the gas-phase protolysis Cu(dmap)2 + HI → Cu(dmap)I + Hdmap, Hdmap: 1-dimethylamino-2-propanol, dmap: 1-dimethylamino-2-propoxide by ωB97X-D3(BJ) => reacting Cu-O bond length in reactant 1 1.88 Å, Cu–O Mayer bond order in the first reactant (reacting bond) 1.17, Hirshfeld partial charge on the Cu atom of the first reactant 0.57 e, r(H-I) for the reacting bond of reactant 2 1.61 Å, Mayer bond order of the second reactant's reacting hydrogen–iodine bond 0.99
reactant complex of the gas-phase ligand exchange Cu(acac)2 + Al(C2H5)3 → Cu(C2H5)(acac) + Al(C2H5)2(acac), doublet; acac: acetylacetonate by ωB97X-D3(BJ) => interatomic distance R(Cu-O) for the bond cleaved during the reaction 1.96 Å, Cu-O Mayer bond order (bond broken by the reaction) 0.95, interatomic distance R(Al-C) for the bond cleaved during the reaction 2.00 Å, Al-C Mayer bond order (bond broken by the reaction) 0.98, Cu-C bond distance (bond that forms during the reaction) 2.77 Å, MBO of the Cu–C bond that forms in the reaction 0.07
RuAl (Pm-3m), Cu-O pair (Cu on Ru's site and interstitial O), CsCl type structure, 108-site supercell by DFT-r2SCAN => d(Cu–O) in the lowest-energy structure found 2.31 Å
the transition state of the gas-phase ligand exchange Cu(acac)2 + Al(CH3)3 → Cu(acac)(CH3) + Al(acac)(CH3)2, doublet path; acac: acetylacetonate by ωB97X-D3(BJ) => breaking Cu–O bond length 2.00 Å, Mayer bond index of the breaking Cu···O bond 0.76, breaking Al–C bond length 2.37 Å, Mayer bond index of the breaking Al···C bond 0.40, distance between the Cu and C atoms of the bond being made 2.05 Å, MBO(Cu···C) for the bond being formed 0.80